First-principles data

zinc-blende ZnS (space group F-43m), pair made of Ag on the Zn site and a vacancy on the S sublattice (Ag_Zn–V_S), defect charge of +1 by r2SCAN meta-GGA (remark: such values missed their lab check, which had only other elements) -> ΔEB(S 2p) relative to the perfect crystal (initial state, mean of 3 atoms 3.0 Å from the defect centre) -0.04 eV, ΔEB(Zn 2p) relative to the perfect crystal (initial state, mean of 3 atoms 3.6 Å from the defect centre) 1.05 eV, ΔEB(S 2p) relative to the perfect crystal (initial state, mean of 4 atoms 4.1 Å from the defect centre) 0.55 eV, defect-induced change in the 2p binding energy of one zinc atom 4.6 Å from the center of the defect (initial-state model, relative to the perfect crystal) 0.10 eV, ΔEB(Zn 2p) relative to the perfect crystal (initial state, mean of 2 atoms 4.7 Å from the defect centre) 0.10 eV, ΔEB(S 2p) relative to the perfect crystal (initial state, mean of 3 atoms 5.0 Å from the defect centre) 0.62 eV
2H-MoS2, pair made of Re on the Mo site and Se on the S site (Re_Mo–Se_S), 2H phase, at the experimental lattice parameters, q = +1 by r2SCAN meta-GGA (remark: such values missed their lab check, which had only other elements) -> defect-induced change in the 2p binding energy of one sulfur atom 4.1 Å from the center of the defect (initial-state model, relative to the perfect crystal) 0.35 eV